RPBE//rev-vdW-DF2 predicts that the reaction Ru(chd)(CO)3* → Ru(chd)(CO)2* + CO* on Ru(10-15) precovered with 1.2 chd per nm² (1.69 nm² cell, chd: 1,3-cyclohexadiene) has a TS energy vs. gas-phase reactant of -0.51 eV and a change in apparent activation energy relative to the clean surface, both measured from the gas phase of 0.79 eV. rev-vdW-DF2 gives CH3CH2OH(ads) → CH3CHOH(ads) + H(ads) on Me-amd-precovered (2.5 nm⁻²) Ir(111) (1.61 nm² cell, Me-amd: N,N'-dimethylacetamidinate) (remark: this method missed its lab check on clean surfaces' barriers; any barrier to entering the layer is left out) a TS energy vs. gas-phase reactant of 0.04 eV. RPBE//rev-vdW-DF2 predicts that H2O* → OH* + H* on Rh(111) precovered with 1.3 hfac nm⁻² (1.57 nm² cell, hfac: hexafluoroacetylacetonate) (remark: any barrier to entering the layer is left out) has a TS energy vs. gas-phase reactant of 0.93 eV. r²SCAN+rVV10//rev-vdW-DF2 predicts that CH3CH2OH* → CH3CHOH* + H* on Mo(110), 1.1 C6H5CH3 per nm² precoverage (simulation cell of 1.75 nm² in the surface plane) (remark: the same calculation in rev-vdW-DF2 missed its lab check on clean surfaces' barriers; any barrier to entering the layer is left out) has a TS energy vs. gas-phase reactant of -0.25 eV.